r2SCAN+rVV10 gives Si(OEt)4 adsorbed on Si(111), with one H on each top Si atom (coverage 0.87 × 10¹⁴ cm⁻², molecular state) an E_def(surface) of 0.01 eV, an adsorbate distortion energy of 0.02 eV, an interaction energy of the deformed adsorbate and surface of -0.56 eV and a nonlocal dispersion component of E_ads of -0.45 eV.